Computed values

With HISS, we obtain for a V_O + NH complex near the a-SiO2/a-InGaZnO4 interface (1.3 Å into the a-InGaZnO4 from interface 1) (remark: one site in one model; includes a wider rearrangement of the stack; not checked against measurements) an E_b (positive if bound) relative to an isolated NH radical at fixed charge +1 of 3.93 eV.